[r2SCAN] Si4TaTi (F222, #22): density of states within about 0.4 eV of the Fermi level = 0.266 states/eV per atom
[PBE] NbRe3S4Te4 (R3m, #160): density of states within about 0.4 eV of the Fermi level = 0.385 states/eV per atom